Within GGA-PBEsol, CdSiO$_3$ (cadmium metasilicate) in Ibam is found to have a lowest optical phonon at the zone centre (negative if imaginary) of -50.26 cm⁻¹, a mean electronic relative permittivity of 3.313 and a long-wavelength refractive index (mean over directions) of 1.820. Experiment gives CdSiO3 (orthorhombic) a refractive index of 1.739 (at 589 nm, single value). Rb$_2$SCl$_6$ in Fm$\bar{3}$m (at the lattice parameters of Rb$_2$SeCl$_6$) was studied in DD-PBE0, where its calculated smallest direct gap equals 4.149 eV. Within PET-OMat-S+D3(BJ) (machine-learned potential), the scandium copper silver selenide Sc$_2$CuAgSe$_4$ in Cm is found to have a shear modulus (Hill average) of 21.81 GPa, a Young's modulus (Hill average) of 58.09 GPa, a highest zone-centre vibration of the computed cell of 278.7 cm⁻¹, an energy of mixing from ScCuSe2 and ScAgSe2 in the C2/m structure of 25.85 meV/atom, a Poisson's ratio (Hill average) of 0.332 and a longitudinal speed of sound in a polycrystal of 3.921 km/s. Within GGA-PBEsol, the zinc tantalum vanadium oxide ZnTaVO$_6$ in P1 is found to have an elastic Debye temperature of 267.0 K.